the RPA on the volume (on r2SCAN's orbitals) run on MoMg₃N₄ [Pmn2₁] finished: RPA atomic volume = 12.82 Å³ per atom
r²SCAN run on GaCo₂Fe₈ (310) surface [C2/m] finished: work function φ = 4.06 eV
r²SCAN run on Ga₂NiCo [P4/mmm] finished: mean atomic volume = 11.8 Å³ per atom
r²SCAN run on AgLi₂F₆ [P4₂/mnm] finished: magnetic moment per atom = 0.00 Bohr magnetons per atom